With BLYP, we obtain for GaFe$_{4}$Ti$_{3}$ [#123] (remark: doubtful: it includes the strain energy of another functional's geometry) an energy of formation of -0.30 eV/atom.
With r²SCAN, we obtain for ordered TaW$_{0.5}$Mo$_{0.5}$N$_{2}$ [#156] an energy of formation of -0.82 eV/atom.
With HSE, we obtain for GaK$_{3}$H$_{2}$F$_{4}$ [#12] an energy of formation of -2.02 eV/atom.
Calculations on MnNi6Cd [P4/mmm] with GGA-PBEsol yield an energy of formation of 0.03 eV/atom.
Calculations on ordered BeS$_{0.5}$Se$_{0.5}$ [#122] with r²SCAN yield an energy of formation of -1.07 eV/atom.
With MACE-MPA-0 (machine-learned potential), we obtain for Ni$_{3}$Rh$_{3}$Mo$_{4}$ [#156] an energy of formation of 0.10 eV/atom.
Calculations on InAuAg$_{2}$ [#123] with GGA-PBEsol yield an energy of formation of -0.13 eV/atom.
With rev-vdW-DF2, we obtain for ordered In$_{0.625}$Ga$_{0.375}$Se$_{0.875}$S$_{0.125}$ [#156] an energy of formation of -0.50 eV/atom.